{"formula": "Ni3Mg2O8", "sg": "C2/m", "case": "Co substitutional on Ni (Co_Ni)", "xc": "the study of a defect (r2SCAN, along one configuration coordinate)", "room-temperature linewidth of the acceptor emission band [eV]": 0.22}
{"formula": "Ag6GeO8S", "sg": "I4_1/amd", "case": "Ga substitutional on Ge (Ga_Ge)", "xc": "the study of a defect (r2SCAN, along one configuration coordinate)", "room-temperature linewidth of the acceptor emission band [eV]": 0.24}
{"formula": "NbCu2KSe4", "sg": "Ama2", "case": "Zr substitutional on Nb (Zr_Nb)", "xc": "the study of a defect (r2SCAN+rVV10, along one configuration coordinate)", "room-temperature linewidth of the acceptor emission band [eV]": 0.17}
{"formula": "Re6CsSe8I3", "sg": "P2_1/c", "case": "As substitutional on Se (As_Se)", "xc": "the study of a defect (r2SCAN+rVV10, along one configuration coordinate)", "room-temperature linewidth of the acceptor emission band [eV]": 0.17}
{"formula": "Cu3VSe2S2", "sg": "Cmm2", "case": "Ni on Cu's site", "xc": "the study of a defect (r2SCAN, along one configuration coordinate)", "room-temperature linewidth of the acceptor emission band [eV]": 0.12}
{"formula": "In2Se5", "sg": "C2/m", "case": "Cd on In's site", "xc": "the study of a defect (r2SCAN+rVV10, along one configuration coordinate)", "room-temperature linewidth of the acceptor emission band [eV]": 0.26}
{"formula": "HgAg2GeTe3S", "sg": "Cm", "case": "Pd substitutional on Ag (Pd_Ag)", "xc": "the study of a defect (r2SCAN+rVV10, along one configuration coordinate)", "room-temperature linewidth of the acceptor emission band [eV]": 0.19}
{"formula": "ZnCd7Te8", "sg": "F-43m", "case": "Sb substitutional on Te (Sb_Te)", "xc": "the study of a defect (r2SCAN+rVV10, along one configuration coordinate)", "room-temperature linewidth of the acceptor emission band [eV]": 0.17}